First-principles data

Q: What does r2SCAN+rVV10 give for a substrate-free Hf0.5Zr0.5O2 film with a thickness of 8 cation layers, cut parallel to the (110) plane of the polar Pca21 crystal (polar axis c, Hf and Zr in alternate planes, with 3 H2O taken up on each face per 37 Å² cell) (remark: not checked against measurements)?
A: The ⟨d_bond⟩ in cation layer 1 from the surface (both faces averaged) is 2.134 Å, the ⟨d_bond⟩ in cation layer 2 from the surface (both faces averaged) is 2.131 Å, the ⟨d_bond⟩ in cation layer 3 from the surface (both faces averaged) is 2.138 Å and the ⟨d_bond⟩ in cation layer 4 from the surface (both faces averaged) is 2.137 Å.

Task: estimate the r2SCAN+rVV10 result for a free-standing (101) slab of tetragonal (P42/nmc) ZrO2 with 8 cation layers (indexed on a 3.6 × 3.6 × 5.2 Å cell, with 4 H2O taken up on each face per 45 Å² cell) (remark: not checked against measurements).
Answer: ⟨d_bond⟩ in cation layer 1 from the surface (both faces averaged) 2.131 Å, ⟨d_bond⟩ in cation layer 2 from the surface (both faces averaged) 2.153 Å, ⟨d_bond⟩ in cation layer 3 from the surface (both faces averaged) 2.154 Å and ⟨d_bond⟩ in cation layer 4 from the surface (both faces averaged) 2.155 Å

Task: estimate the r2SCAN+rVV10 result for an unsupported (210) nanosheet of 11 cation layers taken from cubic rock-salt MgO (Fm-3m) (bare) (remark: not checked against measurements).
Answer: ⟨d_bond⟩ in cation layer 1 from the surface (both faces averaged) 2.033 Å, ⟨d_bond⟩ in cation layer 2 from the surface (both faces averaged) 2.044 Å, ⟨d_bond⟩ in cation layer 3 from the surface (both faces averaged) 2.093 Å, ⟨d_bond⟩ in cation layer 4 from the surface (both faces averaged) 2.090 Å, ⟨d_bond⟩ in cation layer 5 from the surface (both faces averaged) 2.105 Å and ⟨d_bond⟩ in cation layer 6 from the surface (both faces averaged) 2.081 Å

Q: What does r2SCAN+rVV10 give for a free-standing (100) film of 6 cation layers cut from θ (C2/m) Al2O3 (indexed on a 11.8 × 2.9 × 5.6 Å cell, 2×1 cell, with 5 H2O taken up on each face per 33 Å² cell) (remark: not checked against measurements; some molecules are loosely bound and turn easily; sensitive to the arrangement of H)?
A: The mean cation–anion bond length in cation layer 1 (numbered from the higher-vacuum-level side) is 1.864 Å, the mean cation–anion bond length in cation layer 2 (numbered from the higher-vacuum-level side) is 1.850 Å, the mean cation–anion bond length in cation layer 3 (numbered from the higher-vacuum-level side) is 1.850 Å, the mean cation–anion bond length in cation layer 4 (numbered from the higher-vacuum-level side) is 1.850 Å, the mean cation–anion bond length in cation layer 5 (numbered from the higher-vacuum-level side) is 1.850 Å and the mean cation–anion bond length in cation layer 6 (numbered from the higher-vacuum-level side) is 1.864 Å.

Task: estimate the r2SCAN+rVV10 result for a substrate-free HfO2 film with a thickness of 4 cation layers, cut parallel to the (010) plane of the polar Pca21 crystal (polar axis c, in-plane lattice relaxed, with areas as cut, bare) (remark: not checked against measurements).
Answer: ⟨d_bond⟩ in cation layer 1 from the surface (both faces averaged) 2.075 Å and ⟨d_bond⟩ in cation layer 2 from the surface (both faces averaged) 2.134 Å

Task: estimate the r2SCAN+rVV10 result for a free-standing (11-20) film of 10 cation layers cut from wurtzite (P63mc) AlN (with 3 H2O taken up on each face per 27 Å² cell) (remark: not checked against measurements).
Answer: ⟨d_bond⟩ in cation layer 1 from the surface (both faces averaged) 1.795 Å, ⟨d_bond⟩ in cation layer 2 from the surface (both faces averaged) 1.850 Å, ⟨d_bond⟩ in cation layer 3 from the surface (both faces averaged) 1.883 Å, ⟨d_bond⟩ in cation layer 4 from the surface (both faces averaged) 1.889 Å and ⟨d_bond⟩ in cation layer 5 from the surface (both faces averaged) 1.887 Å

Q: What does r2SCAN+rVV10 give for an isolated GaN(10-10) slab of 6 cation planes built from the P6_3mc wurtzite phase (2×1 cell, with 3 H2O taken up on each face per 33 Å² cell) (remark: not checked against measurements)?
A: The ⟨d_bond⟩ in cation layer 1 from the surface (both faces averaged) is 1.916 Å, the ⟨d_bond⟩ in cation layer 2 from the surface (both faces averaged) is 1.949 Å and the ⟨d_bond⟩ in cation layer 3 from the surface (both faces averaged) is 1.948 Å.

Q: What does r2SCAN+rVV10 give for a freestanding anatase-phase (I41/amd) TiO2 nanosheet with (001) faces and 6 cation layers (2×2 cell, with 1 × (3 O replaced by 2 N) on each face per 57 Å² cell) (remark: not checked against measurements)?
A: The ⟨d_bond⟩ in cation layer 1 from the surface (both faces averaged) is 1.887 Å, the ⟨d_bond⟩ in cation layer 2 from the surface (both faces averaged) is 1.967 Å and the ⟨d_bond⟩ in cation layer 3 from the surface (both faces averaged) is 1.946 Å.

Q: What does r2SCAN+rVV10 give for a free-standing (101) film of 6 cation layers cut from rutile (P42/mnm) SnO2 (at +2% biaxial strain, bare) (remark: not checked against measurements)?
A: The ⟨d_bond⟩ in cation layer 1 from the surface (both faces averaged) is 2.051 Å, the ⟨d_bond⟩ in cation layer 2 from the surface (both faces averaged) is 2.076 Å and the ⟨d_bond⟩ in cation layer 3 from the surface (both faces averaged) is 2.076 Å.